Calculated properties

SrPd2GeP (I4mm) by MACE-MPA-0 (machine-learned potential) → bulk modulus 78 GPa
CaMgGe2Al (#119) by PBEsol → bulk modulus 57 GPa
Y2Ru2Ga (Immm) by SevenNet-0 (machine-learned potential) → bulk modulus 114 GPa
Sn3In5Ni4 (#215) by LDA → bulk modulus 105 GPa
Ga4MgSr (#191) by PET-MAD-S 1.6 (machine-learned potential) → bulk modulus 51 GPa
Al2Cd (#225) by PET-OMat-S (machine-learned potential) → bulk modulus 57 GPa
Ga2AlIn3Sb6 (#157) by PET-MAD-S 1.6 (machine-learned potential) → bulk modulus 45 GPa
Ru2Sc3Zn (#123) by PET-OMat-S (machine-learned potential) → bulk modulus 102 GPa